Calculated properties

Q: What does RPBE//rev-vdW-DF2 give for CCHCHCHC(C)CHC* + O* → CCHC(C)CHCHCC* + OH* on Ru(0001) (remark: not checked against measurements)?
A: The reaction energy for separately adsorbed reactants and products is 1.26 eV.

Q: What does r²SCAN+rVV10//rev-vdW-DF2 give for the reaction Me-amd* → CH3CNCH3* + CH3N* on Si-terminated MnP-type RhSi(011) (axes b < a < c) (Me-amd: N,N'-dimethylacetamidinate) (remark: not checked against measurements)?
A: The reaction energy for separately adsorbed reactants and products is 0.99 eV.

Q: What does optB88-vdW//rev-vdW-DF2 give for CH$_{3}$CHCH* + O* → CH$_{3}$CHC* + OH* on Co(0001) (remark: not checked against measurements)?
A: The reaction energy for separately adsorbed reactants and products is -0.01 eV.

Task: estimate the rev-vdW-DF2 result for the reaction WF4* → WF3* + F* on W(110) (remark: this method puts whole depositions too far uphill).
Answer: reaction energy for separately adsorbed reactants and products -0.26 eV

Q: What does optB88-vdW//rev-vdW-DF2 give for the reaction CH3CH* → CH2CH* + H* on Ir(211) (remark: not checked against measurements)?
A: The reaction energy for separately adsorbed reactants and products is -0.49 eV.

Task: estimate the optB88-vdW//rev-vdW-DF2 result for the loss of one H atom from adsorbed CH$_{3}$CNCH$_{2}$ to the Al/Ir-terminated IrAl(110) surface, leaving CH$_{3}$CNCH* and H* (remark: not checked against measurements).
Answer: reaction energy for separately adsorbed reactants and products -0.36 eV

Task: estimate the ωB97M-V//r²SCAN+rVV10 result for the reaction Mo(CO)6 → Mo(CO)5* + CO at a full inhibitor layer of ethanol (bound by EtOH + OH* → C2H5O* + H2O; 5.4 per nm²), less one molecule per cell, on amorphous Al$_{2}$O$_{3}$ surface with an OH density of 7.2 nm⁻² (1.11 nm² cell) (remark: not checked against measurements; one patch of a glass that a learned potential made; the slab has a lower form).
Answer: ΔE, separated reactants → adsorbed products 1.82 eV

Q: What does rev-vdW-DF2 give for CH$_{3}$CH(CH$_{3}$)OH* → CH$_{3}$C(CH$_{3}$)OH* + H* on Rh(111) (remark: not checked against measurements)?
A: The reaction energy for separately adsorbed reactants and products is -0.11 eV.

Q: What does rev-vdW-DF2//r²SCAN+rVV10 give for the reaction SiMe2(NMe2)2 → SiMe2(NMe2)* + NMe2* (SiMe2(NMe2)2 = bis(dimethylamino)dimethylsilane) on amorphous Ta$_{2}$O$_{5}$ surface with an OH density of 4.7 nm⁻² (1.27 nm² cell) (remark: not checked against measurements; one patch of a glass that a learned potential made; the slab has a lower form)?
A: The ΔE, separated reactants → adsorbed products is -1.33 eV.

Q: What does r²SCAN+rVV10//rev-vdW-DF2 give for the reaction step from MoO$_{2}$F$_{2}$* and SiH$_{3}$* to MoO$_{2}$F* and SiH$_{3}$F* on the Mo(110) facet (remark: this method puts whole depositions too far uphill)?
A: The reaction energy for separately adsorbed reactants and products is -0.53 eV.

Task: estimate the ωB97M-V//r²SCAN+rVV10 result for the reaction N-H* + HfCp(NMe2)3 → N-Hf(C5H5)(NMe2)2* + HNMe2 (HfCp(NMe2)3 = (cyclopentadienyl)tris(dimethylamido)hafnium) at a full inhibitor layer of CF3COOH (bound by CF3COOH + NH2* → C2O2F3* + NH3; 3.4 per nm²), less one molecule per cell, on amorphous Si$_{3}$N$_{4}$ with surface densities of 4.3 NH$_{2}$ and 4.3 NH per nm² (1.16 nm² cell) (remark: not checked against measurements; its edge-sharing tetrahedra may be unusually reactive; one patch of a glass that a learned potential made; the slab has a lower form).
Answer: ΔE, separated reactants → adsorbed products 0.20 eV and reaction energy to the fully separated products, referenced to the separated reactants -0.18 eV

Q: What does optB88-vdW//rev-vdW-DF2 give for the reaction Ti(N(CH3)2)2* → Ti(CH3NCH2)(N(CH3)2)* + H* on Al-terminated Al3Ti(110) (remark: this method puts whole depositions too far uphill; the program warned about an electronic state)?
A: The reaction energy for separately adsorbed reactants and products is 0.22 eV.

Q: What does r²SCAN+rVV10 give for the reaction NH2* + aniline → NHPh* + NH3 (surface group's replacement) on amorphous Si2N2O with 1.7 NH2, 3.4 OH and 3.4 NH per nm² (1.18 nm² cell) (remark: not checked against measurements; its edge-sharing tetrahedra may be unusually reactive; one patch of a glass that a learned potential made)?
A: The E$_{rxn}$ (non-interacting reactants to non-interacting products) is -0.24 eV, the energy change on going from infinitely separated reactants to surface-bound products, before any desorb is -0.65 eV and the desorption energy E$_{des}$ of the gaseous product is 0.41 eV.

Q: What does r²SCAN+rVV10 give for the reaction PH2C(CH3)3(g) → PHC(CH3)3* + H* (dissociative adsorption) at the two atoms of one dimer (bare As and bare As) on clean GaAs(001)-c(4×4)β surface (the dimer is the middle one of its block, 1.28 nm² cell) (remark: not checked against measurements; other bonds change too)?
A: The reaction energy relative to the separated reactants is 0.92 eV.

Q: What does r²SCAN+rVV10//rev-vdW-DF2 give for the surface reaction Al(N(CH$_{3}$)$_{2}$)2(ads) + NiCl$_{2}$(ads) → Al(N(CH$_{3}$)$_{2}$)2Cl(ads) + NiCl(ads) on Al/Ni-terminated NiAl(110) (remark: this method puts whole depositions too far uphill)?
A: The reaction energy for separately adsorbed reactants and products is -0.54 eV.

Q: What does RPBE//rev-vdW-DF2 give for Mo(NH$_{3}$)Cl$_{5}$* → Mo(HCl)(NH$_{2}$)Cl$_{4}$* on the Mo/N-terminated β-Mo$_{2}$N(001) surface (remark: this method puts whole depositions too far uphill)?
A: The reaction energy for separately adsorbed reactants and products is 2.30 eV.

Q: What does r²SCAN+rVV10//rev-vdW-DF2 give for CHCCCH_ads → 2 CHC_ads on IrSi(011) (Si-term., b < a < c) (remark: not checked against measurements)?
A: The reaction energy for separately adsorbed reactants and products is 0.32 eV.

Q: What does r²SCAN+rVV10//rev-vdW-DF2 give for SiH$_{3}$SiH$_{2}$(ads) → SiH$_{3}$(ads) + SiH$_{2}$(ads) on NiSi$_{2}$(111) with Si termination (remark: not checked against measurements)?
A: The reaction energy for separately adsorbed reactants and products is -0.34 eV.

Task: estimate the ωB97M-V//r²SCAN+rVV10 result for the ligand transfer O* + PCl3 → O-PCl2* + Cl*, which hands Cl to a top Hf atom (originally bonded to 6 O) on bare monoclinic HfO2(-111) (1.31 nm² cell) (remark: not checked against measurements; the ligand ends on another atom).
Answer: reaction energy from the separated reactants to the product -3.08 eV and reaction energy from the separated reactants to the product, at the best site found -3.20 eV

Q: What does rev-vdW-DF2//r²SCAN+rVV10 give for the reaction Cl* + H* → HCl(g) (recombinative desorption) at neighbouring atoms of two dimers in one row (Ge-Cl and Ge-H) on otherwise clean germanium (001)-(2×1) surface (2.56 nm² cell) (remark: not checked against measurements)?
A: The ΔE$_{rxn}$ (separated products) is 1.45 eV, the surface reaction energy excluding product desorption is 1.13 eV and the E$_{des}$ of the gaseous product is 0.33 eV.

Task: estimate the r²SCAN+rVV10 result for the reaction Si-O + NH3 → Si-NH2 + H-O of one molecule with one Si-O bond in organosilica glass (SiCOH) with Si:CH3 = 3:2 (model composition Si$_{27}$C$_{18}$O$_{45}$H$_{54}$) (at one 1.63 Å bond picked as typical, with the attacked Si bonded to 3 O and 1 C, and the leaving O to 2 Si at an angle of 148° to the bond) (remark: this method missed its lab check on reaction energies; the glass is a bond-switching model).
Answer: Δ$_{r}$E relative to the infinitely separated molecule and glass, negative if exoergic 0.57 eV

Q: What does r²SCAN+rVV10//rev-vdW-DF2 give for the reaction CH$_{3}$CCC(CH$_{3}$)O* → CH$_{3}$C(O)CCCH$_{2}$* + H* on Ru/Si-terminated CsCl-type RuSi(110) (remark: not checked against measurements)?
A: The reaction energy for separately adsorbed reactants and products is 0.28 eV.

Task: estimate the RPBE//rev-vdW-DF2 result for the reaction Al(CH3CH(CH2)CH3)3* → Al(CH3CH(CH2)CH3)2* + CH3CH(CH2)CH3* on Al/Sc-terminated Al3Sc(111) (remark: this method puts whole depositions too far uphill).
Answer: reaction energy for separately adsorbed reactants and products -0.51 eV

Task: estimate the HSE06-D3(BJ)//r²SCAN+rVV10 with a CCSD(T) cluster correction result for the reaction PH2* + H* → PH* + H2(g) (elimination from an adsorbed fragment; the group's H leaves with the other site's H, and its P atom bonds to that site) at neighbouring atoms of two dimers in one row (Ge-PH2 and Ge-H) on otherwise H-saturated Si(001)(2×1) (2.36 nm² cell) (remark: not checked against measurements).
Answer: ΔE$_{rxn}$ (separated products) 1.46 eV, surface reaction energy excluding product desorption 1.39 eV and E$_{des}$ of the gaseous product 0.06 eV